DFT results

Q: What does PBE+D4 give for zinc-blende BN (uniaxial ε_[111] = +3%, ε$_{⊥}$ = 0)?
A: The ΔE vs. the undeformed cell is 15.16 meV per atom and the uniaxial stress (+ tensile, − compressive) is 27.00 GPa.

Task: estimate the PBE result for Zn$_{2}$SiO$_{4}$-II ([110], [001] shear strain component = +6.75%).
Answer: ΔE vs. the undeformed cell 11.09 meV per atom and shear stress σ$_{s}$ 4.438 GPa

Task: estimate the MACE-MPA-0 (machine-learned potential) result for hafnium rhodium germanide (HfRhGe) (P$\bar{6}$2m, #189) ([0001] axis strained uniaxially by +1%).
Answer: ΔE vs. the undeformed cell 0.696 meV per atom and uniaxial stress (+ tensile, − compressive) 1.357 GPa

Q: What does PET-MAD-S 1.6 (machine-learned potential) give for Ir2Au2Ga3Al3 (Pm) (-0.8% uniaxial strain along [001])?
A: The ΔE vs. the undeformed cell is 0.567 meV per atom and the uniaxial stress (+ tensile, − compressive) is -1.363 GPa.